Computed values

AgGe2P3 (Imm2); MS2; calculated band gap Eg 0.00 eV
tetragonal Al₃Co₂Mo (No. 123); RPA@r2SCAN; formation energy from the elements -0.35 eV per atom
rhombohedral Mg₅Cd₂S₄Se₃ (No. 160); PET-OMat-S (machine-learned potential); lowest zone-centre optic mode frequency (negative when imaginary) 24.18 cm⁻¹
CaSiF6 (R-3), -1% uniaxial strain along [0001]; HSE06+BSE; electron–hole binding energy of the lowest direct excitonic state 2.200 eV; optical reflectivity at a wavelength of 589 nm 2.902 %; refractive index at 589 nm 1.411; refractive index at 193 nm 1.575; extinction coefficient κ (λ = 193 nm) 0.000